r²SCAN gives Ca5Y2Se8 [Immm] (metal: Ca) a reduction potential vs. Ca of 0.94 V, a Q_red (first step, Ca uptake) of 40 mAh/g, an oxidative stability limit versus calcium of 2.32 V and a Q_ox (first step, Ca extraction) of 265 mAh/g.